DFT results

At the HSE03 level, the GaAl$_2$BP$_4$(11$\bar{2}$0) surface [P3m1, No. 156] (slab thickness = 9.2 Å) shows a calculated lowest direct bandgap of 1.674 eV.